DFT results

compound & space group & case & functional & remark & result \\
\hline
gas-phase reaction SeH(NiPr2) → Se + HNiPr2 & - & - & r²SCAN-D4//PBE0-D3(BJ) & not checked against measurements; the products need a change of spin & one-step enthalpic barrier at 298 K 120.7 kJ mol⁻¹ \\
orthorhombic disilicon dinitride oxide & Cmc2$_{1}$, #36 & vacant silicon site (VSi), q = 0 & r2SCAN & the vacancy's electrons may be shared out unevenly & q$_{Bader}$(Si) averaged over 2 atoms 3.6 Å from the defect center 3.12 e; net Bader charge of one nitrogen atom located 3.7 Å from the centre of the defect -2.30 e; net Bader charge of one silicon atom located 3.8 Å from the centre of the defect 3.09 e; net Bader charge of one nitrogen atom located 3.8 Å from the centre of the defect -2.31 e; net Bader charge of one nitrogen atom located 4.3 Å from the centre of the defect -2.31 e; net Bader charge of one nitrogen atom located 4.6 Å from the centre of the defect -2.31 e \\
Si(110) with a monolayer of H (one on each outermost Si atom) & - & etch step (*Si)(*SiH)2SiH + NH3(g) → (*SiH)2SiH(NH2) + *SiH (NH3 breaking the Si-Si back bond), lateral cell size: 1.25 nm² & r²SCAN+rVV10 & - & zero-point contribution to the activation barrier measured from the adsorbed reactant -0.06 eV; ZPE(TS) − ZPE(separated reactants) -0.05 eV; ΔZPE_ads (before reaction) 0.02 eV; ZPE correction to ΔE$_{rxn}$ (product relative to separated reactants) -0.04 eV \\
dissociation of adsorbed CCCHCHCHCHCHO into adsorbed CHCHCHCHCHCC and O on Cu(111) & - & - & harmonic transition-state theory on rev-vdW-DF2 & this method missed its lab check on barriers & log10(k$_{1}$/s⁻¹), forward step, T = 200 °C -5.4; log10(k$_{1}$/s⁻¹), forward step, T = 300 °C -2.1; log10(k$_{1}$/s⁻¹), forward step, T = 400 °C 0.2; log10 of the backward rate constant in site⁻¹ s⁻¹ at 300 °C and unit coverages 5.0 \\
wurtzite-structure Al$_{0.75}$Sc$_{0.25}$N containing 8.33 at.% calcium and 8.33 at.% zirconium relative to total cations & - & unstressed single-domain crystal, disorder represented by a single Al$_{28}$Sc$_{12}$Zr$_{4}$Ca$_{4}$N$_{48}$ quasirandom cell & r²SCAN+rVV10 & not checked against measurements & C11 272 GPa; C12 147 GPa; C13 130 GPa; C33 190 GPa; C44 93 GPa \\
β-phase Ga$_{2}$O$_{3}$ (C2/m) doped on Ga sites to Ta/(Ta + Ga) = 2.5 at.% (9.5×10²⁰ Ta atoms/cm³) & - & periodic supercell, dopant charge state q = 0, site next to 6 O, undoped r2SCAN cell parameters, SOC not included & r2SCAN & not checked against measurements & mean energy of the lowest majority-spin Ta d level in the conduction band (above the valence band edge) 3.37 eV; bottom of the lowest majority-spin Ta d level in the conduction band (above the valence band edge) 3.36 eV; top of the lowest majority-spin Ta d level in the conduction band (above the valence band edge) 3.43 eV; degree of filling of the lowest majority-spin tantalum d impurity level in the conduction band 100 %; share on Ta of the lowest majority-spin Ta d level in the conduction band 74 % \\
amorphous In-Ga-Zn-O (In:Ga:Zn = 2:1:2) & - & O atom (bonded to 2 In and 1 Ga at 1.79 to 2.09 Å), defect-free, melt-quenched sample 4 & HSE06 on r²SCAN geometries & such values missed their lab check; a learned potential made the glass & nuclear quadrupole coupling constant C_Q of ¹⁷O 5.44 MHz \\
conversion of adsorbed CH$_{3}$C(C)CHC(CH)CH$_{3}$ and adsorbed oxygen into adsorbed CH$_{3}$C(C)CHC(C)CH$_{3}$ and adsorbed OH on Ru(0001) & - & - & optB88-vdW//rev-vdW-DF2 & not checked against measurements & reaction energy for separately adsorbed reactants and products 0.31 eV \\
monoclinic hafnium dioxide & - & interstitial nitrogen (N$_{\mathrm{i}}$), μ$_{tot}$(q = -1) = 0 μB, μ$_{tot}$(q = -2) = 1 μB & r2SCAN & one charge is never the lowest (negative U); one vibration describes it poorly; the host also self-traps holes; such values missed their lab check & emission bandwidth at 0 K for hole capture by a center of charge -2 0.51 eV \\
amorphous oxide of In and Zn in the atomic ratio 1:2 & - & O atom (bonded to 3 In and 1 Zn; 3.30 Å from the defect) at an O vacancy holding two H (charge +2; as one H on metal and a hydroxyl; the missing O was bonded to 2 In and 2 Zn; nearest metals Zn at 1.9 Å, In at 2.0 Å, In at 2.3 Å, Zn at 3.0 Å and Zn at 3.5 Å) & HSE06 on r²SCAN geometries & such values missed their lab check; a learned potential made the glass & nuclear quadrupole coupling constant C_Q of ¹⁷O 2.59 MHz \\
amorphous In-Ga-Zn-O (In:Ga:Zn = 1:3:6) & - & O atom (bonded to 2 In, 1 Ga and 1 Zn; 2.69 Å from the defect) at interstitial H (charge -1; as H on metal; nearest metals Zn at 1.7 Å, In at 1.8 Å, In at 2.7 Å, Zn at 3.3 Å and In at 3.4 Å) & r2SCAN & such values missed their lab check; a learned potential made the glass; usually not the lowest form at this charge & nuclear quadrupole coupling constant C_Q of ¹⁷O -1.36 MHz; asymmetry parameter η of the electric field gradient tensor 0.73 \\
wurtzite-structure GaN containing 8.33 at.% zinc and 8.33 at.% silicon relative to total cations & - & (0001) film, in-plane biaxial strain +2%, a single quasi-random Ga$_{40}$Zn$_{4}$Si$_{4}$N$_{48}$ configuration & PBEsol & the same calculation in r2SCAN+rVV10 missed its lab check & ε$_{∞}$,⊥ 6.03; electronic contribution-only relative permittivity ε$_{∞}$,33, 3 ∥ c 6.12 \\